Simulation summary

Within rSCAN, orthorhombic TiGeSi2O8 in Immm, No. 71 ((100)-plane biaxial strain: +1%) is found to have an electron effective mass of 1.17 m_e.
monoclinic YGaIn2N4 in Pm, No. 6 (uniaxial [001] strain of +1%) was studied in TASK, where its electron effective mass equals 0.17 m_e.
Within vdW-DF, NiAs-type BaO in P63/mmc (-2.4% uniaxial strain along [1-100], other dimensions held) (remark: doubtful) is found to have an electron effective mass of 0.54 m_e. As measured, unstrained BaO (phase not stated) has an electron mass of 0.59 m_e (600 K, Hall mobility).
Within DFT-PBEsol, KGaSTe in R3m is found to have an electron effective mass of 0.12 m_e.
trigonal ordered Mg0.125Zn0.875S in P3m1, No. 156 ((0001)-plane biaxial strain: +2%) was studied in DFT-PBE, where its electron effective mass equals 0.18 m_e.
trigonal InBN2 in P3m1, No. 156 was studied in DFT-PBEsol, where its electron effective mass equals 0.17 m_e.
Within DFT-PBE, tetragonal HfZrPb2O6 in P4/mmm, No. 123 (remark: doubtful) is found to have an electron effective mass of 0.28 m_e.
A freestanding sheet of Sn2HfS3Se3 was studied in DFT-PBEsol, where its electron effective mass equals 0.34 m_e.
Within r²SCAN+rVV10, hexagonal titanium orthosilicate in P63mc, No. 186 (cell parameters taken from SnSiO4) is found to have an electron effective mass of 3.26 m_e.
Within PBE+D3(BJ), monoclinic BiSb3Se4Te2 in Pm, No. 6 ((001)-plane biaxial strain: +1.5%) (remark: doubtful: the gap is so narrow that the bands may be inverted) is found to have an electron effective mass of 0.12 m_e.
GeSi3 in Cm (-1.5% uniaxial strain along [100]) was studied in DFT (LDA), where its electron effective mass equals 0.27 m_e.
Within DFT-PBEsol, tetragonal Li3InH8N4 in I-4, No. 82 is found to have an electron effective mass of 1.15 m_e.
hexagonal ordered Ge0.5Si0.5C in P63mc, No. 186 was studied in GLLB-SC, where its electron effective mass equals 0.37 m_e.
hexagonal In2CaP2 in P63/mmc, No. 194 was studied in DFT-PBEsol, where its electron effective mass equals 0.25 m_e.
Within r²SCAN+D3(BJ), triclinic SnSeS in P1, No. 1 ((001)-plane biaxial strain: +0.5%) is found to have an electron effective mass of 0.32 m_e.
trigonal aluminium arsenate in P3221, No. 154 was studied in PBE+D3(BJ), where its electron effective mass equals 0.62 m_e.